Computed values

Cu2 N4 Sr5 (P4/ncc) was studied in r²SCAN, where its quadrupole coupling size (N) equals 1.08 MHz and its highest NQR line (N) equals 0.926 MHz. Ac2 Co1 O6 Zn1 (Fm-3m) was studied in r²SCAN+U, where its volume equals 12.1 Å³/atom.